rhombohedral TiW4 (R-3m, No. 166) / EAM (force field) (remark: without LO-TO splitting) / top zone-centre optical mode: 303 cm-1
monoclinic Al2S2ClBr (Cm, No. 8) / r2SCAN+D3(BJ) (remark: without LO-TO splitting) / top zone-centre optical mode: 565 cm-1
tetragonal BaTiN2 (P4/nmm, No. 129) / PET-OMat-S (machine-learned potential) (remark: without LO-TO splitting) / top zone-centre optical mode: 762 cm-1
rhombohedral Ge5SSe2Te2 (R3m, No. 160), (0001)-plane biaxial strain: +2% / r2SCAN (remark: without LO-TO splitting) / top zone-centre optical mode: 231 cm-1
SrLaNi2N2 (P-4m2) / PBEsol (remark: without LO-TO splitting) / top zone-centre optical mode: 726 cm-1
cubic MgZrNi4 (F-43m, No. 216) / EAM (force field) (remark: without LO-TO splitting) / top zone-centre optical mode: 352 cm-1
tetragonal In4P2BiSb (P-4m2, No. 115) / AM05 (remark: without LO-TO splitting) / top zone-centre optical mode: 284 cm-1
CoPdP (P4/nmm) / LDA (remark: without LO-TO splitting) / top zone-centre optical mode: 471 cm-1
tetragonal LiCdPTe4 (I-4, No. 82), [110] axis strained by -2.4%, remaining dimensions unchanged / PBEsol (remark: without LO-TO splitting) / top zone-centre optical mode: 355 cm-1
famatinite-type Cu3AsSe4, uniaxial strain ε = +0.8% along [001] / PBEsol (remark: without LO-TO splitting) / top zone-centre optical mode: 223 cm-1
tetragonal Ga2AlBP4 (I-42m, No. 121) / PBEsol (remark: without LO-TO splitting) / top zone-centre optical mode: 650 cm-1
InGa2AlAs4 (Pmm2), +0.8% biaxial strain in the (001) plane / r2SCAN (remark: without LO-TO splitting) / top zone-centre optical mode: 367 cm-1
Pb2GeSeTe2 (Imm2) / PET-OMat-S (machine-learned potential) (remark: without LO-TO splitting) / top zone-centre optical mode: 142 cm-1
AgBiO3 (C2/m) / r2SCAN (remark: without LO-TO splitting) / top zone-centre optical mode: 535 cm-1
ZrNiCdAl (P-6m2) / PBEsol (remark: without LO-TO splitting) / top zone-centre optical mode: 315 cm-1
Zr2VC3 (P4/mmm) / PBEsol (remark: without LO-TO splitting) / top zone-centre optical mode: 762 cm-1
tetragonal Mo2Al (I4/mcm, No. 140) / HSE06 (remark: without LO-TO splitting) / top zone-centre optical mode: 525 cm-1
hexagonal BeO (P63/m, No. 176) / r2SCAN (remark: without LO-TO splitting) / top zone-centre optical mode: 1067 cm-1 [measured: BeO (bromellite, P63mc): highest zone-centre phonon 1097 cm⁻¹ (Raman)]
orthorhombic BaS3 (Aea2, No. 41), uniaxial strain ε = -2.4% along [010] / PBEsol (remark: without LO-TO splitting) / top zone-centre optical mode: 470 cm-1
tetragonal Hf2Cu2Si2AsP (P4mm, No. 99) / PBEsol (remark: without LO-TO splitting) / top zone-centre optical mode: 329 cm-1
tetragonal KH4WNS4 (I-4, No. 82) / optPBE-vdW (remark: without LO-TO splitting) / top zone-centre optical mode: 3092 cm-1
monoclinic NiP2 (C2/c, No. 15) / r2SCAN (remark: without LO-TO splitting) / top zone-centre optical mode: 470 cm-1
Y4Au3Li (P4/mmm) / PET-MAD-S 1.6 (machine-learned potential) (remark: without LO-TO splitting) / top zone-centre optical mode: 337 cm-1
hexagonal CaMg6Y (P-6m2, No. 187) / PET-OMat-S (machine-learned potential) (remark: without LO-TO splitting) / top zone-centre optical mode: 231 cm-1